Relaxed structures from a DFT study of interstitial Cu at the Cd core of the 30° Shockley partial in CdTe (F-43m)

They can include metastable forms and reference structures, such as a clean host or a free molecule. Learned potentials proposed many of the starting structures, and made any amorphous part.

The defect in the perfect supercell (Cd288CuTe288, charge -1), relaxed in r2SCAN:
577
Lattice="24.0947 -22.7167 0 24.0947 22.7167 0 0 0 18.5481" pbc="T T T"
Te 24.093 -19.878 0.005
Cd 26.772 -18.933 0.004
Te 18.739 -16.081 0.005
Te 26.768 -16.095 0.004
Cd 29.446 -15.151 0.004
Cd 21.418 -15.14 0.005
Te 13.383 -12.304 0.004
Te 21.415 -12.303 0.004
Te 29.445 -12.311 0.004
Cd 16.06 -11.356 0.004
Cd 24.093 -11.36 0.004
Cd 32.12 -11.369 0.005
Te 16.06 -8.519 0.004
Te 24.092 -8.521 0.004
Te 32.123 -8.526 0.004
Cd 10.706 -7.575 0.004
Cd 18.737 -7.574 0.004
Cd 26.768 -7.577 0.004
Cd 34.799 -7.595 0.011
Te 42.848 -4.759 0.027
Te 10.703 -4.736 0.003
Te 18.738 -4.736 0.004
Te 26.771 -4.738 0.005
Cd 5.347 -3.792 0.001
Cd 13.381 -3.791 0.004
Cd 21.415 -3.792 0.005
Cd 29.444 -3.791 0.009
Te 5.348 -0.953 0.002
Te 13.381 -0.952 0.004
Te 21.416 -0.953 0.004
Te 29.446 -0.953 0.005
Te 45.514 -0.946 0.01
Cd 0.007 0.002 0.006
Cd 8.027 -0.008 0.003
Cd 16.059 -0.01 0.004
Cd 24.092 -0.008 0.005
Cd 32.117 0 0.011
Cd 40.17 0.027 0.023
Te 8.026 2.832 0.004
Te 16.06 2.83 0.004
Te 24.094 2.831 0.004
Te 32.124 2.836 0.005
Te 40.158 2.856 0.006
Cd 10.704 3.775 0.004
Cd 18.738 3.771 0.005
Cd 26.769 3.779 0.005
Cd 34.796 3.791 0.01
Cd 42.837 3.802 0.01
Te 10.703 6.615 0.004
Te 18.741 6.612 0.007
Te 26.771 6.618 0.005
Te 34.801 6.627 0.005
Cd 13.381 7.553 0.004
Cd 21.418 7.557 0.005
Cd 29.447 7.566 0.005
Cd 37.477 7.576 0.004
Te 13.382 10.396 0.006
Te 21.419 10.399 0.007
Te 29.448 10.405 0.004
Cd 16.059 11.329 0.008
Cd 24.096 11.347 0.003
Cd 32.124 11.356 0.004
Te 16.062 14.177 0.01
Te 24.093 14.19 0.003
Te 32.123 14.194 0.004
Cd 18.741 15.108 0.006
Cd 26.773 15.137 0.003
Te 26.761 17.977 -0.001
Cd 21.429 18.937 0.015
Cd 37.447 -3.726 0.062
Cd 22.759 -18.927 2.324
Te 22.754 -16.091 2.323
Te 30.783 -16.098 2.322
Cd 17.399 -15.138 2.324
Cd 25.432 -15.146 2.323
Te 17.399 -12.301 2.323
Te 25.43 -12.308 2.322
Te 33.459 -12.315 2.322
Cd 12.044 -11.358 2.322
Cd 20.076 -11.357 2.323
Cd 28.107 -11.364 2.323
Te 12.044 -8.52 2.322
Te 20.077 -8.519 2.323
Te 28.108 -8.524 2.322
Te 36.137 -8.534 2.326
Cd 14.721 -7.574 2.322
Cd 22.754 -7.575 2.323
Cd 30.782 -7.58 2.323
Cd 38.809 -7.594 2.324
Te 6.686 -4.737 2.32
Te 14.72 -4.735 2.322
Te 22.756 -4.737 2.323
Te 30.797 -4.74 2.32
Te 38.828 -4.747 2.311
Cd 9.365 -3.791 2.321
Cd 17.398 -3.792 2.322
Cd 25.433 -3.792 2.325
Cd 33.473 -3.796 2.318
Cd 41.5 -3.778 2.334
Te 1.338 -0.952 2.323
Te 9.365 -0.952 2.322
Te 17.398 -0.953 2.323
Te 25.433 -0.953 2.323
Te 33.469 -0.957 2.32
Te 41.501 -0.945 2.327
Cd 4.017 -0.003 2.322
Cd 12.043 -0.008 2.322
Cd 20.076 -0.01 2.323
Cd 28.108 -0.006 2.325
Cd 36.137 0.003 2.331
Cd 44.18 0.009 2.329
Te 4.013 2.835 2.322
Te 12.043 2.832 2.322
Te 20.078 2.83 2.323
Te 28.11 2.833 2.323
Te 36.142 2.838 2.323
Te 44.173 2.844 2.323
Cd 6.691 3.78 2.322
Cd 14.721 3.774 2.322
Cd 22.754 3.775 2.323
Cd 30.784 3.782 2.325
Cd 38.815 3.796 2.327
Te 14.722 6.614 2.323
Te 22.757 6.615 2.323
Te 30.786 6.62 2.323
Te 38.816 6.631 2.323
Cd 9.366 7.561 2.322
Cd 17.4 7.556 2.324
Cd 25.433 7.564 2.322
Cd 33.461 7.572 2.324
Te 17.402 10.399 2.326
Te 25.433 10.404 2.322
Te 33.462 10.41 2.323
Cd 12.041 11.338 2.324
Cd 20.08 11.341 2.324
Cd 28.11 11.352 2.322
Te 20.081 14.185 2.325
Te 28.108 14.192 2.321
Cd 22.759 15.134 2.323
Cd 30.785 15.141 2.322
Te 22.758 17.976 2.325
Cd 25.438 18.927 2.323
Te 24.094 -19.879 4.641
Cd 26.773 -18.933 4.641
Te 18.738 -16.088 4.641
Te 26.769 -16.095 4.641
Cd 29.446 -15.151 4.641
Cd 21.416 -15.142 4.641
Te 13.382 -12.303 4.641
Te 21.415 -12.305 4.641
Te 29.445 -12.311 4.641
Cd 16.059 -11.355 4.641
Cd 24.092 -11.36 4.641
Cd 32.121 -11.369 4.641
Te 16.06 -8.518 4.641
Te 24.093 -8.522 4.641
Te 32.121 -8.528 4.641
Cd 10.705 -7.574 4.641
Cd 18.737 -7.574 4.641
Cd 26.769 -7.577 4.641
Cd 34.793 -7.583 4.641
Te 10.702 -4.736 4.641
Te 18.738 -4.736 4.641
Te 26.779 -4.738 4.641
Te 34.811 -4.743 4.641
Te 42.839 -4.742 4.64
Cd 5.355 -3.791 4.64
Cd 13.38 -3.791 4.641
Cd 21.415 -3.792 4.641
Cd 29.456 -3.794 4.641
Cd 37.485 -3.797 4.64
Te 5.352 -0.952 4.641
Te 13.381 -0.952 4.641
Te 21.416 -0.953 4.641
Te 29.452 -0.955 4.641
Te 37.485 -0.958 4.641
Te 45.516 -0.95 4.64
Cd 0.006 0.001 4.64
Cd 8.03 -0.006 4.641
Cd 16.059 -0.009 4.641
Cd 24.092 -0.007 4.641
Cd 32.127 -0.009 4.641
Cd 40.154 0.009 4.64
Te 8.028 2.834 4.641
Te 16.06 2.831 4.641
Te 24.094 2.832 4.641
Te 32.127 2.83 4.641
Te 40.157 2.843 4.641
Cd 10.706 3.777 4.641
Cd 18.738 3.774 4.641
Cd 26.769 3.78 4.641
Cd 34.799 3.787 4.641
Cd 42.835 3.794 4.641
Te 10.705 6.617 4.641
Te 18.74 6.614 4.641
Te 26.771 6.619 4.641
Te 34.801 6.624 4.641
Cd 13.383 7.557 4.641
Cd 21.417 7.558 4.64
Cd 29.447 7.568 4.641
Cd 37.475 7.578 4.641
Te 13.384 10.4 4.641
Te 21.419 10.4 4.64
Te 29.448 10.407 4.641
Cd 16.059 11.344 4.64
Cd 24.096 11.348 4.64
Cd 32.124 11.357 4.64
Te 16.061 14.19 4.64
Te 24.095 14.189 4.64
Te 32.122 14.195 4.641
Cd 18.739 15.132 4.64
Cd 26.773 15.138 4.64
Te 26.771 17.977 4.64
Cd 21.423 18.93 4.64
Cd 41.5 -3.778 6.946
Cd 22.759 -18.927 6.958
Te 22.754 -16.091 6.959
Te 30.783 -16.098 6.959
Cd 17.399 -15.138 6.957
Cd 25.432 -15.146 6.959
Te 17.399 -12.301 6.959
Te 25.43 -12.308 6.959
Te 33.459 -12.315 6.959
Cd 12.044 -11.358 6.959
Cd 20.076 -11.357 6.959
Cd 28.107 -11.364 6.959
Te 12.044 -8.52 6.959
Te 20.077 -8.519 6.959
Te 28.108 -8.524 6.96
Te 36.137 -8.534 6.956
Cd 14.721 -7.574 6.959
Cd 22.754 -7.575 6.959
Cd 30.782 -7.58 6.959
Cd 38.809 -7.595 6.957
Te 6.686 -4.737 6.962
Te 14.72 -4.735 6.959
Te 22.756 -4.737 6.958
Te 30.797 -4.74 6.962
Te 38.829 -4.747 6.97
Cd 9.364 -3.791 6.96
Cd 17.398 -3.792 6.959
Cd 25.433 -3.792 6.956
Cd 33.472 -3.796 6.963
Te 1.338 -0.951 6.958
Te 9.365 -0.952 6.96
Te 17.398 -0.953 6.959
Te 25.433 -0.953 6.958
Te 33.469 -0.957 6.962
Te 41.502 -0.945 6.954
Cd 4.017 -0.003 6.959
Cd 12.043 -0.008 6.96
Cd 20.076 -0.01 6.959
Cd 28.108 -0.006 6.956
Cd 36.137 0.003 6.951
Cd 44.18 0.009 6.952
Te 4.013 2.835 6.959
Te 12.043 2.832 6.959
Te 20.078 2.83 6.958
Te 28.11 2.833 6.958
Te 36.142 2.838 6.958
Te 44.173 2.844 6.958
Cd 6.691 3.78 6.959
Cd 14.721 3.774 6.959
Cd 22.754 3.776 6.959
Cd 30.784 3.782 6.956
Cd 38.815 3.796 6.954
Te 14.722 6.614 6.959
Te 22.757 6.615 6.958
Te 30.786 6.62 6.958
Te 38.816 6.631 6.958
Cd 9.366 7.56 6.959
Cd 17.4 7.556 6.958
Cd 25.433 7.564 6.959
Cd 33.461 7.573 6.957
Te 17.402 10.399 6.956
Te 25.433 10.404 6.959
Te 33.462 10.41 6.959
Cd 12.041 11.338 6.957
Cd 20.08 11.341 6.957
Cd 28.11 11.352 6.959
Te 20.081 14.185 6.955
Te 28.108 14.192 6.959
Cd 22.759 15.134 6.958
Cd 30.785 15.141 6.959
Te 22.758 17.976 6.956
Cd 25.438 18.927 6.958
Cd 37.447 -3.725 9.217
Te 24.093 -19.878 9.277
Cd 26.772 -18.933 9.277
Te 18.739 -16.081 9.276
Te 26.768 -16.095 9.278
Cd 29.446 -15.151 9.277
Cd 21.418 -15.14 9.276
Te 13.383 -12.304 9.278
Te 21.415 -12.303 9.277
Te 29.445 -12.311 9.278
Cd 16.06 -11.356 9.277
Cd 24.093 -11.36 9.277
Cd 32.12 -11.369 9.277
Te 16.06 -8.519 9.277
Te 24.092 -8.521 9.278
Te 32.123 -8.526 9.278
Cd 10.706 -7.575 9.277
Cd 18.737 -7.574 9.277
Cd 26.768 -7.577 9.277
Cd 34.799 -7.595 9.271
Te 42.848 -4.759 9.253
Te 10.703 -4.736 9.278
Te 18.738 -4.736 9.277
Te 26.771 -4.738 9.277
Te 34.815 -4.748 9.294
Cd 5.347 -3.792 9.28
Cd 13.381 -3.791 9.278
Cd 21.415 -3.792 9.277
Cd 29.444 -3.791 9.273
Te 5.348 -0.954 9.279
Te 13.381 -0.952 9.278
Te 21.416 -0.953 9.277
Te 29.446 -0.952 9.277
Te 37.488 -0.915 9.29
Te 45.514 -0.946 9.271
Cd 0.007 0.002 9.275
Cd 8.027 -0.008 9.278
Cd 16.059 -0.01 9.278
Cd 24.092 -0.008 9.276
Cd 32.117 0 9.271
Cd 40.17 0.027 9.258
Te 8.026 2.832 9.278
Te 16.06 2.83 9.277
Te 24.094 2.831 9.277
Te 32.124 2.836 9.277
Te 40.158 2.856 9.276
Cd 10.704 3.775 9.278
Cd 18.738 3.771 9.277
Cd 26.769 3.779 9.276
Cd 34.796 3.791 9.272
Cd 42.838 3.802 9.271
Te 10.703 6.615 9.278
Te 18.741 6.612 9.274
Te 26.771 6.618 9.277
Te 34.801 6.627 9.276
Cd 13.381 7.553 9.277
Cd 21.418 7.557 9.276
Cd 29.447 7.566 9.276
Cd 37.477 7.576 9.277
Te 13.382 10.396 9.276
Te 21.419 10.399 9.274
Te 29.448 10.406 9.277
Cd 16.059 11.329 9.273
Cd 24.096 11.347 9.277
Cd 32.124 11.356 9.277
Te 16.062 14.176 9.271
Te 24.093 14.19 9.278
Te 32.123 14.194 9.277
Cd 18.741 15.107 9.274
Cd 26.773 15.137 9.278
Te 26.761 17.977 9.282
Cd 21.429 18.937 9.266
Cd 41.545 -3.73 11.506
Cd 22.761 -18.924 11.594
Te 22.754 -16.088 11.596
Te 30.781 -16.101 11.596
Cd 17.399 -15.138 11.596
Cd 25.433 -15.145 11.596
Te 17.399 -12.302 11.596
Te 25.43 -12.307 11.596
Te 33.456 -12.318 11.596
Cd 12.044 -11.358 11.596
Cd 20.076 -11.357 11.596
Cd 28.106 -11.364 11.596
Te 12.044 -8.52 11.596
Te 20.076 -8.52 11.596
Te 28.107 -8.525 11.596
Te 36.133 -8.541 11.595
Cd 38.816 -7.652 11.596
Cd 14.721 -7.574 11.596
Cd 22.753 -7.576 11.596
Cd 30.781 -7.581 11.595
Te 38.836 -4.774 11.628
Te 6.685 -4.739 11.597
Te 14.721 -4.736 11.596
Te 22.754 -4.737 11.596
Te 30.781 -4.74 11.595
Cd 9.364 -3.792 11.597
Cd 17.399 -3.792 11.596
Cd 25.43 -3.792 11.595
Cd 33.445 -3.781 11.591
Te 1.329 -0.956 11.597
Te 9.364 -0.954 11.597
Te 17.399 -0.953 11.596
Te 25.431 -0.953 11.596
Te 33.455 -0.947 11.597
Te 41.498 -0.92 11.591
Cd 4.011 -0.008 11.597
Cd 12.042 -0.01 11.596
Cd 20.076 -0.01 11.596
Cd 28.105 -0.004 11.594
Cd 36.114 0.024 11.597
Cd 44.184 0.026 11.574
Te 4.009 2.831 11.596
Te 12.042 2.83 11.596
Te 20.078 2.83 11.596
Te 28.108 2.834 11.596
Te 36.137 2.854 11.596
Te 44.172 2.855 11.594
Cd 6.687 3.776 11.596
Cd 14.72 3.77 11.596
Cd 22.755 3.775 11.596
Cd 30.782 3.784 11.594
Cd 38.816 3.797 11.595
Te 14.721 6.611 11.596
Te 22.756 6.615 11.595
Te 30.786 6.622 11.595
Te 38.817 6.631 11.597
Cd 17.401 7.545 11.594
Cd 9.363 7.557 11.596
Cd 25.433 7.561 11.595
Cd 33.46 7.574 11.594
Te 17.403 10.388 11.59
Te 25.434 10.402 11.595
Te 33.462 10.411 11.595
Cd 12.039 11.329 11.594
Cd 20.082 11.329 11.594
Cd 28.111 11.35 11.596
Te 20.082 14.176 11.592
Te 28.109 14.19 11.595
Cd 22.763 15.122 11.6
Cd 30.787 15.139 11.596
Te 22.73 17.969 11.597
Cd 25.42 18.921 11.599
Te 24.09 -19.877 13.915
Cd 26.771 -18.934 13.915
Te 18.737 -16.086 13.915
Te 26.767 -16.096 13.915
Cd 29.445 -15.153 13.915
Cd 21.416 -15.142 13.915
Te 13.383 -12.302 13.915
Te 21.414 -12.304 13.915
Te 29.442 -12.313 13.915
Cd 16.06 -11.356 13.915
Cd 24.091 -11.361 13.915
Cd 32.118 -11.373 13.915
Te 16.06 -8.518 13.915
Te 24.091 -8.522 13.915
Te 32.118 -8.53 13.915
Cd 10.706 -7.575 13.915
Cd 18.738 -7.574 13.915
Cd 26.767 -7.578 13.915
Cd 34.795 -7.608 13.915
Te 34.772 -4.759 13.915
Te 42.792 -4.774 13.914
Te 10.703 -4.737 13.915
Te 18.738 -4.736 13.915
Te 26.768 -4.739 13.915
Cu 40.153 -4.576 13.913
Cd 5.346 -3.793 13.915
Cd 13.381 -3.792 13.915
Cd 21.415 -3.792 13.915
Cd 29.441 -3.79 13.915
Cd 37.375 -3.731 13.914
Te 5.346 -0.955 13.915
Te 13.381 -0.953 13.915
Te 21.416 -0.953 13.915
Te 29.442 -0.952 13.915
Te 37.472 -0.92 13.915
Te 45.493 -0.915 13.915
Cd 0.005 0.004 13.915
Cd 8.025 -0.009 13.915
Cd 16.059 -0.01 13.915
Cd 24.092 -0.008 13.915
Cd 32.111 0.004 13.915
Cd 40.155 0.014 13.915
Te 8.024 2.83 13.915
Te 16.06 2.829 13.915
Te 24.093 2.832 13.915
Te 32.122 2.839 13.915
Te 40.156 2.845 13.915
Cd 10.702 3.771 13.915
Cd 18.738 3.77 13.915
Cd 26.769 3.779 13.915
Cd 34.792 3.798 13.915
Cd 42.834 3.797 13.915
Te 10.7 6.612 13.915
Te 18.739 6.611 13.915
Te 26.771 6.618 13.915
Te 34.8 6.632 13.915
Cd 13.378 7.545 13.915
Cd 21.417 7.553 13.915
Cd 29.447 7.566 13.915
Cd 37.477 7.578 13.915
Te 13.375 10.388 13.915
Te 21.419 10.396 13.915
Te 29.448 10.405 13.915
Cd 16.06 11.289 13.915
Cd 24.098 11.34 13.914
Cd 32.124 11.355 13.915
Te 16.061 14.143 13.915
Te 24.099 14.183 13.915
Te 32.123 14.194 13.915
Cd 18.738 15.065 13.914
Cd 26.778 15.135 13.914
Te 26.759 17.975 13.915
Cd 21.479 18.992 13.914
Cd 22.761 -18.924 16.235
Te 22.754 -16.088 16.234
Te 30.781 -16.101 16.234
Cd 17.399 -15.138 16.234
Cd 25.433 -15.145 16.233
Te 17.399 -12.302 16.233
Te 25.429 -12.307 16.233
Te 33.456 -12.318 16.234
Cd 12.044 -11.358 16.234
Cd 20.076 -11.357 16.233
Cd 28.106 -11.364 16.234
Te 12.044 -8.52 16.233
Te 20.076 -8.52 16.233
Te 28.107 -8.525 16.234
Te 36.133 -8.541 16.235
Cd 38.816 -7.651 16.233
Cd 14.721 -7.574 16.233
Cd 22.753 -7.576 16.233
Cd 30.781 -7.581 16.235
Te 38.836 -4.773 16.201
Te 6.685 -4.739 16.232
Te 14.721 -4.736 16.233
Te 22.754 -4.737 16.234
Te 30.781 -4.74 16.235
Cd 9.364 -3.792 16.233
Cd 17.399 -3.792 16.234
Cd 25.43 -3.792 16.235
Cd 33.446 -3.781 16.239
Te 1.329 -0.956 16.232
Te 9.364 -0.954 16.233
Te 17.399 -0.953 16.234
Te 25.431 -0.953 16.234
Te 33.455 -0.948 16.233
Te 41.498 -0.919 16.238
Cd 4.011 -0.008 16.233
Cd 12.042 -0.01 16.233
Cd 20.076 -0.01 16.234
Cd 28.105 -0.004 16.236
Cd 36.114 0.024 16.233
Te 4.009 2.831 16.233
Te 12.042 2.83 16.233
Te 20.078 2.83 16.234
Te 28.108 2.834 16.234
Te 36.137 2.854 16.233
Te 44.172 2.855 16.236
Cd 6.687 3.776 16.234
Cd 14.72 3.77 16.234
Cd 22.755 3.775 16.234
Cd 30.782 3.784 16.235
Cd 38.816 3.796 16.234
Te 14.721 6.611 16.234
Te 22.756 6.615 16.234
Te 30.786 6.622 16.234
Te 38.817 6.631 16.233
Cd 17.401 7.545 16.236
Cd 9.363 7.557 16.234
Cd 25.433 7.561 16.234
Cd 33.46 7.574 16.235
Te 17.403 10.388 16.24
Te 25.434 10.402 16.234
Te 33.462 10.411 16.234
Cd 12.039 11.329 16.236
Cd 20.082 11.329 16.234
Cd 28.111 11.35 16.233
Te 20.082 14.176 16.237
Te 28.109 14.19 16.234
Cd 22.762 15.122 16.229
Cd 30.787 15.139 16.233
Te 22.73 17.969 16.231
Cd 25.421 18.921 16.23
Cd 41.545 -3.73 16.321
Cd 44.184 0.026 16.255
Te 34.815 -4.748 18.536
Te 37.488 -0.916 18.54
